Simulation summary

Task: estimate the r²SCAN ΔSCF on HSE06 geometries result for a Hf atom (bonded to 7 O at 2.01 to 2.37 Å; 4.6 Å from the defect's centre; 0.3 Å into the amorphous HfO2 from the interface) at interstitial H (charge +1; 1.3 Å into the amorphous HfO2 from the interface) in a stack of HfO2 on SiO2 (both amorphous) (remark: atoms' shifts narrowly missed their lab check; one small model of the interface; includes a wider rearrangement of the stack; the frozen core made Hf's shifts 21% too large in test molecules).
Answer: Hf 4f CLS vs. mean BE inside defect-free a-HfO2 1.01 eV